Calculated properties

crystal; case; theory; remark; result
clean (100)-oriented TiN surface; "surface Ti atom (bonded to 5 N and H; 0.1 Å below the adsorbate-free surface's top heavy atom) beside the adsorbed product of the step Si2H6 → SiH3* + SiH3*, at a coverage of 0.86/nm²"; RPBE ΔSCF on r²SCAN+rVV10 geometries; "its lab check passed, but had no case like this; its calibration, in a metal, may not carry over; the product may have lower forms"; core-level Ti 2p3/2 binding energy (from the Fermi level, calibrated to one measured line) 454.70 eV
bare C54-TiSi2(001); "surface Ti atom (bonded to H and 7 Si, and to Si of the adsorbate; 0.1 Å above the adsorbate-free surface's top heavy atom) beside intact adsorbed SiH3Cl, coverage 0.64 per nm²"; r²SCAN ΔSCF on r²SCAN+rVV10 geometries; "its lab check passed, but had no case like this; the thin slab distorts; the surface is metastable, as it has a lower form; its calibration, in a metal, may not carry over; at best metastable, as a reacted form is lower"; core-level Ti 2p3/2 binding energy (from the Fermi level, calibrated to one measured line) 453.88 eV
TiO₂(101) (anatase, clean surface); "surface Ti atom (bonded to 5 O, and to Cl of the adsorbate; 0.8 Å below the adsorbate-free surface's top heavy atom; one of 3 alike) beside intact adsorbed HfCl4, at a coverage of 0.86/nm²"; r²SCAN ΔSCF on r²SCAN+rVV10 geometries; "its lab check passed, but had no case like this; its calibration, in a metal, may not carry over; less sure, as electrons probably drifted into a level that the hole pulls down; less sure for a transition metal in a compound"; core-level Ti 2p3/2 binding energy (from the vacuum level of the adsorbate-free surface, calibrated to one measured line) 463.38 eV